DFT results

PET-OMat-S (machine-learned potential) gives ordered Mo0.25W0.75 in No. 71 a lowest optical phonon frequency at Γ (imaginary shown as negative) of 124.2 cm^-1. optPBE-vdW gives CoIn2Cu in P4/mmm (remark: not the ground state) a total magnetic moment per atom of 0.17 μB per atom. RPA@r2SCAN predicts that ordered Sn0.5Si0.5O2 in No. 47 has a formation energy per atom of -2.19 eV per atom. DFT-PBEsol predicts that Ca1 Fe2 Si2 in No. 139 (uniaxially strained by -2% along [100]) (remark: without LO-TO splitting) has a highest optical phonon frequency at Γ of 420 cm^-1.